DFT results

Crystal & Case & Method & Remark & Highest unscaled harmonic adsorbate frequency ω_max [cm-1] \\
\hline
Al(CH3)2 on Al-terminated γ-TiAl(110) with 19.0 Ti nm⁻² preadsorbed & surface cell area 1.37 nm² & rev-vdW-DF2 & the surface itself rearranges; the layer rearranges into a lower form than its reference; an adsorbed state may be short-lived & 2965 \\